With GGA-PBEsol, we obtain for the (001) facet of tin germanide (SnGe) (space group #51) (d_slab = 6.2 Å, hydrogen termination) a calculated min. direct gap of 0.658 eV.
Calculations on a (110)-oriented bcc Nb surface (14.0 Å thick) with GGA-PBE yield a mean nearest-neighbour distance of 2.806 Å, a film thickness measured between the outermost atomic centers of 11.49 Å and a shortest interatomic distance d_min of 2.786 Å.
With LDA, we obtain for indium gallium sulfide (InGaS3) (space group #9) an electron effective mass of 0.21 m0.
With PBEsol+D3(BJ), we obtain for Tl2RbCsBrCl5 (space group #44) a ΔEf of -1.53 eV per atom.
With LDA, we obtain for a two-dimensional structure of SnSSe (space group #156) (4L) a calculated min. direct gap of 1.031 eV.
Calculations on hcp Mg (space group P63/mmc) with LAK yield a D(E) averaged from about 0.4 eV below to about 0.4 eV above EF of 0.335 states/eV per atom.
Calculations on the (11-20) surface of PbSnSe2 (space group R-3m) (13.0 Å film) with r²SCAN yield a calculated VBM–CBM gap of 0.93 eV.
Calculations on the (100) surface of YSc2InN4 (space group I-4m2) (6.9 Å film) with revTPSS (remark: doubtful: it includes the strain energy of another functional's geometry) yield a surface energy per unit area of 1.07 J/m².
Calculations on a two-dimensional structure of niobium selenide (NbSe2) (space group #194) (3L) with PBE+D3(BJ) yield an electron work function of 4.98 eV.
With r²SCAN, we obtain for Bi substituting for Se in CaY2Te2Se2 (space group P2/m) (1 in 8) a calculated E_LUMO − E_HOMO of 0.448 eV.
With rev-vdW-DF2, we obtain for a two-dimensional structure of BSb (space group #42) (1 layer thick) a cleavage energy of 0.26 J/m².
Calculations on the (010) facet of lanthanum mercury lead silicide (La2HgPbSi2) (space group #44) (6.8 Å thick) with GGA-PBEsol yield a surface energy per unit area of 0.84 J/m².